First-principles data

AgCuIn6 intermetallic (C2/m) was studied in DFT-PBEsol, where its formation energy per atom equals 0.05 eV per atom. Within DFT-PBEsol, Hf substituting for Ti in TiNbO4 (I-4m2) (1 in 5) (remark: doubtful) is found to have a D(E) averaged from about 0.4 eV below to about 0.4 eV above E_F of 0.478 states/eV per atom and a spin polarisation of the electronic states near the Fermi level of 44.38 %. Within DFT-PBEsol, the (11-20) surface plane of Cd2MgSeTe2 (P3m1) (6.8 Å film) is found to have an ionization energy of 5.59 eV. A nanosheet of GeBi2Te4 (R-3m) (2 layers) was studied in r²SCAN+rVV10, where its cleavage energy E_cl equals 0.30 J m-2. Al replacing Ge in lanthanum copper germanide (LaCu2Ge2) (I4/mmm) (1 in 10) was studied in DFT-PBE, where its ΔE_sub equals 0.34 eV. The (100) surface plane of nickel silicide (NiSi) (Pmmn) (7.4 Å film) was studied in DFT-r2SCAN (remark: doubtful: it includes the strain energy of another functional's geometry), where its γ_surf equals 1.65 J m-2. Neutral antisite C on the Ge sublattice in Si2CGe (P-4m2) (32-atom cell) was studied in DFT-PBEsol, where its D(E) averaged from about 0.4 eV below to about 0.4 eV above E_F equals 0.168 states/eV per atom. Within SCAN, CsPbIClBr (Pmmm) (remark: doubtful: it includes the strain energy of another functional's geometry) is found to have an E_mix (ref. CsPbCl2Br and CsPbI2Br, both P4/mmm) of 6.93 meV atom⁻¹. When GaAs (F-43m) is measured, the ionisation energy is 5.4 eV (clean surface prepared in UHV, approximate). The (10-10) surface of wurtzite GaAs (P63mc) (6.9 Å film) was studied in HSE06@PBE, where its ionization energy equals 5.31 eV. When ScN (Fm-3m) is measured, the formation enthalpy is -75 kcal/mol (298 K). zinc-blende ScN (F-43m) was studied in DFT-PBEsol, where its formation energy per atom equals -1.70 eV per atom. Within DFT-PBEsol, YInV2O8 (I-4) is found to have a volume per atom of 11.3 A^3/atom. Within DFT-PBEsol, Cs6KRbBr4I4 (C2/m) is found to have a mass per unit volume of 3.755 g/cm^3, a mean nearest-neighbor separation of 3.596 Å, a lattice parameter a of 34.06 Å, a unit-cell parameter b of 5.131 Å, a lattice parameter c of 8.887 Å and a β (conventional cell) of 94.98 degrees. Within MS2, the (010) surface plane of α-Ga (11.6 Å film) (remark: doubtful) is found to have a D(E) averaged from about 0.2 eV below to about 0.2 eV above E_F of 0.560 states/eV per atom. The (0001) surface plane of HfNi3 intermetallic (P63/mmc) (10.7 Å film) was studied in RPBE (remark: doubtful), where its D(E) averaged from about 0.2 eV below to about 0.2 eV above E_F equals 0.480 states/eV per atom. Within PBE+D3(BJ), a sheet of Hg2GeO4 (Fddd) (2 layers) is found to have a m_e* of 0.65 m0. The (100) surface plane of cadmium mercury sulfide (Cd4HgS5) (I-4m2) (8.4 Å film) was studied in LAK (remark: doubtful: it includes the strain energy of another functional's geometry), where its γ_surf equals 0.46 J m-2.